| Crystal | Symmetry | System | Theory | Remark | Result |
|---|---|---|---|---|---|
| In₂Al₂NP₃ | P3m1, #156 | - | DFT (PBEsol) | doubtful: the cell is unstable against strain in DFT | elastic stiffness coefficient c11 86.24 GPa; elastic stiffness coefficient c12 93.87 GPa; elastic stiffness coefficient c13 55.62 GPa; elastic stiffness coefficient c33 172.8 GPa; elastic stiffness coefficient c44 29.71 GPa |
| In₅GaSb₅As | P3m1, #156 | +0.75% (0001) biaxial strain | r2SCAN meta-GGA | - | volume 33.4 Å³ per atom |
| Cu₃BiTe₄ | I4̄2m, #121 | - | r2SCAN meta-GGA | - | ΔHf -0.10 eV/atom |
| MoN | I4/mmm, #139 | cell parameters taken from CrN | r2SCAN meta-GGA | - | mean density of states in a window of roughly ±0.4 eV centred on EF 0.689 states/eV per atom |